- BaPtSn3 (space group I4mm), arsenic-for-tin substitution (8-fold site), 1 in 15: HSE06 hybrid DFT density of states within about 0.4 eV of the Fermi level 0.295 states/eV per atom
- CrTiVSe4 (space group P1): r2SCAN meta-GGA density of states within about 0.4 eV of the Fermi level 0.397 states/eV per atom, spin polarisation near the Fermi level 78.88 %, largest spin moment on one atom 3.230 μB
- Ir4Co5 (space group I4/mmm): GGA-PBEsol density of states within about 0.4 eV of the Fermi level 1.392 states/eV per atom, spin polarisation near the Fermi level -7.02 %, largest spin moment on one atom 1.169 μB
- NbRu2Fe (space group P4/mmm), neutral Nb vacancy, 32-atom cell: r2SCAN+rVV10 density of states within about 0.4 eV of the Fermi level 0.471 states/eV per atom, spin polarisation near the Fermi level 10.79 %, net spin moment of the cell 35.82 μB, largest spin moment on one atom 3.450 μB
- Cr5B2Ge (space group I4/mcm): r2SCAN meta-GGA density of states within about 0.4 eV of the Fermi level 0.960 states/eV per atom
- Ta5Ti3C8 (space group C222), magnesium-for-titanium substitution (site 2 of 2), 1 in 6: GGA-PBEsol density of states within about 0.4 eV of the Fermi level 0.273 states/eV per atom
- Ba2GaAsP (space group Pmmn): GGA-PBEsol density of states within about 0.4 eV of the Fermi level 0.321 states/eV per atom
- Mg2Y3In (space group P-3m1): r2SCAN+SOC density of states within about 0.4 eV of the Fermi level 0.769 states/eV per atom
- SrPt3Si2 (space group P63/mmc), neutral oxygen interstitial, 36-atom cell: r2SCAN+rVV10 (remark: doubtful) density of states within about 0.4 eV of the Fermi level 0.403 states/eV per atom
- Mo5Cr3N8 (space group Pmm2), neutral chromium monovacancy (site 2 of 2), 32-atom cell: r2SCAN meta-GGA density of states within about 0.4 eV of the Fermi level 0.397 states/eV per atom, spin polarisation near the Fermi level 10.70 %, net spin moment of the cell 7.625 μB, largest spin moment on one atom 2.017 μB
- Au12CuIn3 (space group P4/mmm): r2SCAN+rVV10 density of states within about 0.4 eV of the Fermi level 0.305 states/eV per atom
- Sc8CN3 (space group R-3m), hafnium-for-scandium substitution (next to 3 N), 1 in 16: DFT-LDA density of states within about 0.4 eV of the Fermi level 0.714 states/eV per atom
- SrRh6As4 (space group P-6m2), Bi substituting for As (9-fold site), 1 in 12: r2SCAN+SOC density of states within about 0.4 eV of the Fermi level 0.474 states/eV per atom
- B2 PdCu (space group Pm-3m), Mg substituting for Pd, 6.25% Mg: r2SCAN meta-GGA density of states within about 0.4 eV of the Fermi level 0.538 states/eV per atom
- Cu4SnSb (space group F-43m), neutral antimony antisite on the copper site, 24-atom cell: r2SCAN meta-GGA density of states within about 0.4 eV of the Fermi level 0.336 states/eV per atom
- HfZr2TiN4 (space group C2/m), neutral hafnium monovacancy, 32-atom cell: optPBE-vdW density of states within about 0.4 eV of the Fermi level 0.297 states/eV per atom